DFT results

A Ga atom (bonded to 4 O; 3.96 Å from the defect) at an O vacancy (charge 0; the missing O was bonded to 2 In and 1 Ga; nearest metals Ga at 1.4 Å, In at 1.7 Å, In at 2.3 Å, Ga at 3.3 Å and Zn at 3.8 Å) in amorphous InGaZnO4 of low density (4.75 g/cm³) was studied in LAK on r2SCAN geometries (remark: such values missed their lab check; a learned potential made the glass), where its nuclear quadrupole coupling constant C_Q of ⁷¹Ga equals 12.8 MHz.
GaN, layered hexagonal, buckling suppressed by constraint, Lu dopant on 8.33% of cation sites (εxx = εyy = -2% referred to the wurtzite phase's (0001) plane, one SQS realization, Ga44Lu4N48) was studied in DFT-PBEsol (remark: not checked against measurements), where its energy above the wurtzite film equals 579.2 meV per formula unit.
A Zn atom (with a share of the trapped electrons; neighbours O at 1.93 and 1.98 Å; nearest metal Zn at 2.47 Å; 1.63 Å from the defect) at an O vacancy holding one H (charge -1; as H on metal; the missing O was bonded to 1 Ga and 3 Zn; nearest metals Zn at 1.4 Å, Zn at 1.4 Å, Zn at 1.6 Å, Zn at 3.4 Å and Zn at 3.4 Å) in amorphous indium gallium zinc oxide with an atomic ratio of In:Ga:Zn = 1:3:6 was studied in LAK ΔSCF on r2SCAN geometries (remark: not checked against measurements; a learned potential made the glass; metals trap two of the electrons, and in HSE06 such forms are almost never as stable as charge +1; without the cell's charged background, about 0.2 eV higher per unit of positive charge), where its Zn 2p chemical shift in binding energy, referenced to the average of all Zn sites in the defect-free film equals 0.09 eV.
Within ωB97M-V//r2SCAN+rVV10, tricarbonyl(trimethylenemethane)ruthenium adsorbed on a full inhibitor layer of butylphosphonic acid (bound by BuPO3H2 + OH* → PC4H10O3* + H2O; 3.4 per nm²), less one molecule per cell, on amorphous SiO2 with 4.1 OH per nm² (1.45 nm² cell) (remark: not checked against measurements; one patch of a glass that a learned potential made; the slab has a lower form) is found to have a molecular E_ads, negative for exothermic adsorption of -0.81 eV.
a single Al adatom on monolayer MoS2 under 1.5% of biaxial tension was studied in HSE06+D3(BJ)//r2SCAN+rVV10 (remark: the same calculation in r2SCAN+rVV10 missed its lab check on metal adatoms; the program warned about an electronic state; may depend on the cell and k-mesh), where its adatom adsorption energy, E_ads = E(slab+atom) − E(slab) − E(atom) equals -1.961 eV.
Within DFT-r2SCAN, a substitutional F impurity at the N site (F_N) in wurtzite GaN (space group No. 186) is found to have a Q_Bader(F), q = +2 of -0.82 e and a Q_Bader(F), q = 0 of -0.85 e.
Within r2SCAN-D4//ωB97X-D3(BJ), the gas-phase dissociation AlMe2(OH) → AlMe(OH) + CH3 (remark: not checked against measurements) is found to have a BDE(0 K) of 3.23 eV.
The 36 In atoms in amorphous In-Zn-O with In:Zn = 1:1 (defect-free quenched configuration #1) was studied in r2SCAN with semicore states (remark: such values missed their lab check, which had only other elements; a learned potential made the glass), where its overall mean magnitude of the ¹¹⁵In NMR quadrupolar coupling C_Q equals 223 MHz, its average magnitude of C_Q(¹¹⁵In) for the 16 In atoms bonded to 5 O equals 253 MHz and its average magnitude of C_Q(¹¹⁵In) for the 18 In atoms bonded to 6 O equals 176 MHz.
The reaction Al* + F* + Hdmae(g) → Al(dmae)* + HF(g) (dmae = 2-dimethylaminoethoxide) at a top Al atom (originally bonded to 3 O and 3 F) on surface-fluorinated α-Al2O3(0001), 15.3 F nm⁻² (cell area 1.37 nm²) was studied in RPBE//r2SCAN+rVV10 (remark: not checked against measurements), where its ΔE_rxn for the ligand-uptake step equals 0.90 eV.
Within ωB97M-V//r2SCAN+rVV10, NH3 adsorbed on fluorinated wurtzite ZnO(0001), with 5.6 bridging F per nm² (coverage 0.92 per nm², intact) (remark: not checked against measurements; the slab has an unscreened polarization field; a bond of the surface opens) is found to have an adsorption energy E_ads (negative = exothermic) of -1.31 eV.
Cs (space group Im-3m) (r2SCAN structure) was studied in PBEsol + Boltzmann transport with a constant relaxation time (remark: the same calculation in r2SCAN missed its lab check on Hall coefficients for a constant mean free path), where its normal Hall coefficient at 295 K (low field, negative for n-type conduction) equals -6.98 ×10⁻¹⁰ m³/C.
the reaction HCO* → CH* + O* on Al/Co-terminated CoAl(110) was studied in rev-vdW-DF2, where its dTS(C-O), breaking bond equals 1.72 Å, its magnitude of the TS imaginary frequency with the slab atoms held fixed equals 459 cm-1, its net Bader charge on the adsorbate in the activated complex equals -1.61 e and its ZPE difference between transition state and initial state equals -0.05 eV.
the reaction SiClI2* → SiClI* + I* on Ni/Si-terminated NiSi(111) was studied in rev-vdW-DF2 (remark: not checked against measurements; the surface itself rearranges; a bond is so stretched that an adsorbate may be little more than its pieces), where its ΔrE for separately adsorbed species equals -0.74 eV.
gaseous IrO2I2⁻ (singlet, anion of: diiododioxoiridium) was studied in ωB97X-D3(BJ), where its Hirshfeld partial charge on iridium equals 0.30 e, its Hirshfeld charge on each O atom equals -0.29 e and its Hirshfeld charge on each I atom equals -0.36 e.
A substitutional Fe impurity at the Ni site (Fe_Ni) in B2 NiAl was studied in DFT-PBEsol (remark: not checked against measurements), where its formation energy change ΔE_form for a -1.5% hydrostatic change in cell volume equals -10 meV, its formation energy change ΔE_form for a +1.5% hydrostatic change in cell volume equals 10 meV, its ΔEf at -2% biaxial strain in the (001) plane equals -4 meV, its ΔEf at +2% biaxial strain in the (001) plane equals 4 meV, its ΔEf at -1% strain under uniaxial stress along [100] equals -1 meV and its ΔEf at +1% strain under uniaxial stress along [100] equals 2 meV.
Within DFT-r2SCAN, an In atom (neighbours O at 2.02, 2.10, 2.16, 2.18 and 2.20 Å; nearest metal Ga at 3.04 Å; 3.14 Å from the defect) at interstitial H (charge 0; as H on metal; nearest metals Zn at 1.8 Å, Ga at 2.6 Å, Zn at 2.8 Å, In at 2.8 Å and In at 3.1 Å) in amorphous indium gallium zinc oxide with an atomic ratio of In:Ga:Zn = 4:2:3 (remark: a learned potential made the glass; the structure isn't a minimum in HSE06; this method's Ga and In couplings were 30 to 70% too small in two measured radicals; the isotropic part lacks core polarization; this form is never the stable one in HSE06) is found to have a ¹¹⁵In Fermi contact hyperfine coupling of -29.9 MHz, a ¹¹⁵In A-tensor principal value (smallest by absolute value) of -29.2 MHz, a principal value of A(¹¹⁵In) with the second-largest magnitude of -29.4 MHz and a principal value of A(¹¹⁵In) with the largest magnitude of -31.0 MHz.
Within DFT-r2SCAN, an isolated [111] wire in vacuum, 0.56 nm in diameter, of cubic RuSi (space group No. 221) (10 atoms per unit cell, composition Ru5Si5) (remark: magnetic here, unlike the bulk, perhaps spuriously) is found to have an average bond length change upon relaxation from the ideal cut of -1.2 % and a greatest width of the nanowire between atomic centres of 4.5 Å.
Within transition-state theory on optB88-vdW//r2SCAN+rVV10 (no better than guessing on published processes), the initial uptake of methoxo(methyl)bis(methylcyclopentadienyl)hafnium after the inhibitor (dimethylamino)trimethylsilane (100 Pa; a full layer wherever it stays) on bare W(110) versus amorphous Si3N4 with 4.3 NH2 and 4.3 NH per nm² (gas-phase precursor at a pressure of 10 Pa) (remark: r2SCAN+rVV10 missed its lab check on sticking probabilities; first steps on ideal surfaces, not a film's selectivity; one patch of a glass that a learned potential made; the slab has a lower form; this approach missed its lab check on selectivity; uptake on W(110) is rough) is found to have an orders of magnitude by which uptake on W(110) is faster than on Si3N4 at 150 °C of -4.5, an orders of magnitude by which uptake on W(110) is faster than on Si3N4 at 250 °C of -3.5 and an orders of magnitude by which uptake on W(110) is faster than on Si3N4 at 350 °C of -2.8.
Within rev-vdW-DF2, the reaction Mo((CH3)3CN)(NH2)* → Mo((CH3)3CNH)(NH)* on Mo/N-terminated β-Mo2N(001) (remark: a much lower path may exist) is found to have a dTS(N-H), breaking bond of 1.32 Å, a N-H bond length in the transition state (forming bond) of 1.28 Å, a magnitude of the TS imaginary frequency with the slab atoms held fixed of 1476 cm-1, a net Bader charge on the adsorbate in the activated complex of -0.64 e and a ZPE difference between transition state and initial state of -0.17 eV.
Within PBEsol + defect scattering theory, Zn in an interstitial position (Zn_i) in cubic CoSi2 (space group No. 225) (remark: not checked against measurements; may not be converged with the cell's size) is found to have a dρ_0/dc (c → 0) of 5.06 μΩ cm per at.%.
Within DFT-r2SCAN, a Ga atom (bonded to 4 O; 3.51 Å from the defect) at interstitial H (charge +1; as a hydroxyl; nearest metals Zn at 2.3 Å, Ga at 2.4 Å, Ga at 2.7 Å, Zn at 2.8 Å and Zn at 3.2 Å) in amorphous In-Ga-Zn oxide (In:Ga:Zn = 1:1:4) (remark: such values missed their lab check; a learned potential made the glass; includes a lasting rearrangement of the glass) is found to have a nuclear quadrupole coupling constant C_Q of ⁷¹Ga of -13.6 MHz and an EFG asymmetry parameter η of 0.38.
Within ωB97M-V//ωB97X-D3(BJ), the gas-phase dissociative electron attachment e⁻ + InHEt → InH⁻ + C2H5 (remark: not checked against measurements) is found to have a 0 K thermochemical threshold energy of 0.66 eV.
the gas-phase reaction W(CO)5(NMe3) → W(CO)4(NMe3) + CO was studied in a collision-limit estimate on ωB97M-V//PBE0-D3(BJ) (remark: not checked against measurements), where its upper limit of log10 k∞ (k∞ in s⁻¹) at 200 °C equals 1.5, its upper limit of log10 k∞ (k∞ in s⁻¹) at 300 °C equals 4.6 and its upper limit of log10 k∞ (k∞ in s⁻¹) at 400 °C equals 6.8.
Tb-doped tetragonal (P42/nmc) ZrO2 with Tb on 6.25% of cation sites and compensating vacancies on 1.56% of O sites (zero external stress, random alloy modelled by one Zr30Tb2O63 SQS) was studied in DFT (LDA) (remark: not checked against measurements), where its orientationally averaged ε∞ equals 5.53.
Within PBE0-D3(BJ), gaseous HfCl3(OEt) is found to have an electric dipole moment of 3.49 D, an orbital energy of the HOMO of -9.00 eV, a calculated HOMO–LUMO gap of 7.76 eV, a zero-point vibrational energy of 193.7 kJ/mol, a S⦵(298 K) of 451 J/(mol K) and a harmonic frequency of the strongest IR band of 1205 cm-1.
Within PBEsol ΔSCF on r2SCAN+rVV10 geometries, a Si atom (in C5H13O2Si; bonded to 2 O and C, and to Si of the surface) of the adsorbed product of the step Si-H* + Si(nPr)(OMe)3 → Si-Si(nPr)(OMe)2* + MeOH on Si(100)-(2×1), with one H on each dimer atom (coverage 0.85 per nm²) (remark: its lab check passed, but had no case like this; the product may have lower forms) is found to have a Si 2p3/2 binding energy (referenced to the vacuum level of the adsorbate-free surface, calibrated to one measured line) of 105.45 eV and a Si 2p3/2 relative binding energy (substrate line set to zero) of 1.46 eV.
Ni in an interstitial position (Ni_i) in diamond-cubic Ge (most favourable atomic arrangement for each defect charge) was studied in DFT-HSE06, where its lowest eigenvalue of the elastic dipole tensor in charge state 0 (positive for lattice expansion) equals 2.3 eV, its P2 (q = 0), elastic dipole tensor eigenvalue with P1 ≤ P2 ≤ P3 (positive for expansion) equals 2.3 eV and its largest principal value of the elastic dipole tensor in charge state 0 (positive for lattice expansion) equals 4.7 eV.
the reaction H2* + Br* → HBr* + H* on Si-terminated hexagonal MoSi2(10-11) was studied in harmonic transition-state theory on RPBE//rev-vdW-DF2 (remark: the surface itself rearranges; DFT didn't follow the whole path), where its lg(kf/s⁻¹) at 200 °C, site-normalised, unit coverages equals -3.0, its lg(kf/s⁻¹) at 300 °C, site-normalised, unit coverages equals -0.8 and its lg(kf/s⁻¹) at 400 °C, site-normalised, unit coverages equals 0.7.
baddeleyite-type (P21/c) HfO2 with Si substituting 6.25% of the cations and uncompensated vacancies on 3.12% of the O sites (zero external stress, random alloy modelled by one Hf30Si2O62 SQS) was studied in DFT (LDA) (remark: not checked against measurements), where its relative energy (polar Pca2_1 phase = 0) equals -59.0 meV per formula unit.
A substitutional Si impurity at the Hf site (Si_Hf) in monoclinic HfO2 (μ_tot(q = 0) = 0 μB, μ_tot(q = -1) = 1 μB, q = 0 in a metastable atomic configuration) was studied in DFT-r2SCAN (remark: the host also self-traps holes; such energies were too low in their lab check), where its Eem^vert (h⁺ capture, initial q = -1) equals 1.90 eV.
Within DFT-r2SCAN, antipolar Pbca ZrO2 co-doped with 12.5% Sc on the cation sublattice and 6.25% F on the anion sublattice (zero external stress, random alloy modelled by one Zr28Sc4O60F4 SQS) (remark: not checked against measurements) is found to have a shortest axis of the pseudocubic unit cell of 5.042 Å, an intermediate pseudocubic lattice parameter of 5.107 Å and a longest pseudocubic lattice constant of 5.261 Å.
A free-standing 5.07 nm thick (111) film of Al (space group Fm-3m) (22 atomic layers, 300 K, current along [10-1]) was studied in PBEsol on rescaled r2SCAN geometries (remark: not checked against measurements), where its ballistic conductance per unit width at E − EF = -0.2 eV equals 76.8 G₀/nm, its ballistic conductance per unit width at E − EF = -0.1 eV equals 77.2 G₀/nm, its ballistic conductance per unit width at E − EF = +0.1 eV equals 78.1 G₀/nm and its ballistic conductance per unit width at E − EF = +0.2 eV equals 79.2 G₀/nm.